The (110) surface of RhPd8 (I4/mmm) (17.4 Å film) was studied in HSE06 hybrid DFT (remark: doubtful: it includes the strain energy of another functional's geometry), where its surface energy equals 1.45 J/m^2.
Sc3GeTe2 (C2/c) was studied in SOGGA (remark: doubtful: it includes the strain energy of another functional's geometry), where its E_f equals -1.11 eV atom⁻¹.
Within HSE06 hybrid DFT, ZrZn3 (Pm-3m) is found to have a density of states N(E) averaged over approximately EF ± 0.4 eV of 0.532 states/eV per atom.
Within DFT (PBEsol), CaFePN (P4/nmm) is found to have a density of states N(E) averaged over approximately EF ± 0.4 eV of 0.380 states/eV per atom.